DFT results

[HSE06] 2H-MoSe2 [P63/mmc], Sr on Mo's site: shortest Sr–Se separation, defect charge 0 = 2.76 angstrom, Sr dopant offset from the lattice site at q = 0 = 0.19 angstrom, shortest Sr–Se separation, defect charge -1 = 2.79 angstrom, Sr dopant offset from the lattice site at q = -1 = 0.02 angstrom, shortest Sr–Se separation, defect charge -2 = 2.78 angstrom, Sr dopant offset from the lattice site at q = -2 = 0.03 angstrom